| crystal | functional | activation barrier from the adsorbed reactant [eV] | energy of the transition state relative to the gas-phase reactant [eV] |
|---|---|---|---|
| Ru(10-11): cyclo[C(CHCH2)CHCHCHCHCH]* → cyclo[C(CHCH)CHCHCHCHCH]* + H* | RPBE//rev-vdW-DF2 | 0.47 | -1.25 |